crystal  system  method  remark  energy of the crystal that it was cut from relative to the bulk monoclinic (P21/c) phase [meV per cation]
a free-standing (001) film of 6 cation layers cut from tetragonal (P42/nmc) ZrO2  indexed on a 3.6 × 3.6 × 5.2 Å cell, with 3 H2O taken up on each face per 26 Å² cell  r²SCAN+rVV10  not checked against measurements  60.9
freestanding Hf$_{0.5}$Zr$_{0.5}$O$_{2}$ membrane with (001) faces and 6 cation layers, derived from the polar oIII polymorph (Pca2_1)  polar axis along c, alternating Hf/Zr layers, uptake of 1 NH$_{3}$ per 26 Å² on each face, face polarity labels taken from the as-cut slab  r²SCAN on r²SCAN+rVV10 geometries  not checked against measurements  55.3
freestanding HfO$_{2}$ membrane with (101) faces and 8 cation layers, derived from the polar oIII polymorph (Pca2_1)  polar axis along c, each face with 3 extra O in peroxide form per 36 Å² surface cell  PBEsol on r²SCAN+rVV10 geometries  not checked against measurements  60.0